First-principles data

We ran DFT (PBE) on rutile-type VF2 and found that its unit-cell parameter a is 4.829 angstrom and its lattice parameter c is 3.286 angstrom. In experiments on VF2 (P42/mnm), a = 4.804, c = 3.237 Å (rutile).
When monoclinic Co2NiSi6 in C2/m, no. 12 is calculated with DFT (PBEsol), the unit-cell parameter a is 5.329 angstrom, the lattice constant b is 5.323 angstrom and the lattice parameter c is 8.418 angstrom.
When a titanium dopant on a niobium site (Ti_Nb) (site 1 of 2) in monoclinic ordered K0.5Li0.5NbO3 in C2, no. 5 (1 out of 6) is calculated with r2SCAN meta-GGA, the unit-cell parameter a is 5.298 angstrom, the lattice constant b is 9.518 angstrom, the lattice parameter c is 5.416 angstrom, the mean distance between the dopant and its 6 nearest neighbours is 1.951 angstrom and the ΔV/V (per-atom volumes) is -1.504 %.
When tetragonal NbWAl6 in P4/mmm, no. 123 is calculated with DFT (PBEsol), the unit-cell parameter a is 3.812 angstrom, the lattice parameter c is 8.396 angstrom, the density ρ is 5.969 g/cm^3, the avg. NN distance r_NN is 2.696 angstrom and the Nb–neighbour distance averaged over the 12 closest atoms is 2.807 angstrom.
When a (0001) film of Te (about 14 Å thick) is calculated with DFT (PBE), the unit-cell parameter a is 4.495 angstrom and the lattice constant b is 7.786 angstrom.
When an aluminum dopant on a platinum site (Al_Pt) in orthorhombic FePtPdNi in Pmmm, no. 47 (with 12.5% aluminum) is calculated with DFT (PBEsol), the unit-cell parameter a is 3.641 angstrom, the lattice constant b is 3.775 angstrom, the lattice parameter c is 3.779 angstrom, the mean distance between the dopant and its 12 nearest neighbours is 2.623 angstrom and the ΔV/V (per-atom volumes) is -0.468 %.
When Ge substituting for As in Ca2AsH in P4/mmm (1 in 8) is calculated with DFT (PBEsol), the unit-cell parameter a is 4.740 angstrom, the lattice parameter c is 3.791 angstrom, the mean distance between the dopant and its 8 nearest neighbours is 3.037 angstrom and the ΔV/V (per-atom volumes) is 0.285 %.
When trigonal Pt2Ga3 in P-3m1, no. 164 is calculated with DFT (PBEsol), the unit-cell parameter a is 4.251 angstrom, the lattice parameter c is 5.223 angstrom, the density ρ is 12.18 g/cm^3, the avg. NN distance r_NN is 2.529 angstrom and the minimum interatomic distance is 2.512 angstrom. In the lab, it shows a = 4.22, c = 5.17 Å (D5_13).